When one Cl2 molecule in amorphous SiO2 of ordinary density, built by bond switching is calculated with transition-state theory on PBE0-D3(BJ) on r2SCAN+rVV10 geometries (remark: not checked against measurements; the glass is a bond-switching model; uncertain by an order of magnitude or more; a real film may be far more permeable), the 5-cell median of log₁₀ permeability at 200 °C in the dilute limit, with permeability in mol·m/(m²·s·Pa) is -33.5, the 5-cell median of log₁₀ permeability at 400 °C in the dilute limit, with permeability in mol·m/(m²·s·Pa) is -28.3 and the 5-cell median of log₁₀ permeability at 900 °C in the dilute limit, with permeability in mol·m/(m²·s·Pa) is -22.8.
We ran transition-state theory on rev-vdW-DF2 on r2SCAN+rVV10 geometries on one He atom in MgAl2O4 with an amorphous structure (remark: not checked against measurements; a learned potential made the glass; uncertain by an order of magnitude or more; a real film may be far more permeable) and found that its 5-cell median of log₁₀ permeability at 25 °C in the dilute limit, with permeability in mol·m/(m²·s·Pa) is -42.4, its 5-cell median of log₁₀ permeability at 200 °C in the dilute limit, with permeability in mol·m/(m²·s·Pa) is -31.7 and its 5-cell median of log₁₀ permeability at 400 °C in the dilute limit, with permeability in mol·m/(m²·s·Pa) is -26.3.